DFT results

RPA@r²SCAN predicts that ordered Ta0.75Nb0.25Ni (I4mm) has a heat of formation of -0.21 eV per atom.
HSEsol predicts that the YGe (100) surface (Pnma) (3.9 Å film) has a density of electronic states g(E) within roughly 0.2 eV on either side of the Fermi level of 0.840 states/eV per atom.
HSE predicts that the MgCd3S3Se (11-20) surface (P3m1) (8.3 Å film) has a conduction band minimum below the vacuum level of 3.73 eV.
optB86b-vdW predicts that a thin film exposing the (11-20) face of Mg2PbS3 (about 8 Å thick (on the ordered crystal's own axes), with Hg for the outermost Pb) has a conduction band minimum below the vacuum level of 5.00 eV.
r²SCAN gives a thin film exposing the (110) face of Sc2RuIr (about 9 Å thick) a density of electronic states g(E) within roughly 0.2 eV on either side of the Fermi level of 0.778 states/eV per atom.
MACE-MPA-0+D3(BJ) (machine-learned potential) gives In2S2Se (R-3m) (remark: without LO-TO splitting) an ω_max(Γ) of 276 cm-1.
TASK gives the ScAgSn (10-10) surface (P63mc) (3.9 Å film) a theoretical E_gap of 0.00 eV.
MS-B86bl predicts that the (10-10) surface of Zr6Al2P (P-62m) (13.0 Å film) has a density of electronic states g(E) within roughly 0.2 eV on either side of the Fermi level of 0.959 states/eV per atom.
r²SCAN gives the point defect S_P (site 1 of 3) in Ta5NbAs3P3 (P3m1) (1 in 9) a density of electronic states g(E) within roughly 0.4 eV on either side of the Fermi level of 0.177 states/eV per atom.
GGA-PBEsol gives Mg5La6Ag (Cmmm) a volume per atom of 29.2 Å³ per atom.
r²SCAN predicts that Li2SrPH (Cmcm) has a shear sound speed (polycrystalline) of 3.563 km/s and a θ_D from the mean sound velocity of 460.9 K.
r²SCANh predicts that K substituting for Sr in SrAl4O7 (C2/c) (1 in 4) has a theoretical largest energy gap near the Fermi level of 4.355 eV, a theoretical occupied-unoccupied gap of 1.265 eV, a net spin magnetic moment per cell of 1 μB and a maximum local spin moment of 0.485 μB. In the lab, SrAl4O7 (C2/c) shows an optical gap of 5.11 eV (powder, doped with 15% Dy3+, combustion synthesis, UV absorption).
GGA-PBEsol predicts that the Sc2Pd3Sn2 (11-20) surface (R3m) (6.8 Å film) has a surface energy γ of 1.34 J m-2.
BEEF-vdW gives Si8Se3S (Cm) (remark: doubtful: the gap is so narrow that the bands may be inverted) an average electron effective mass of 0.33 m_0.
r²SCAN gives the Ag2PdO2 (010) surface (Immm) (4.5 Å film) a mean NN distance of 2.144 Å, an extent of the slab's atomic coordinates along the surface normal of 2.560 Å and a shortest nearest-neighbor distance of 2.040 Å.
HSE06+D3(BJ) predicts that Ni2PTe2 (P63/mmc) has a density of electronic states g(E) within roughly 0.2 eV on either side of the Fermi level of 0.386 states/eV per atom.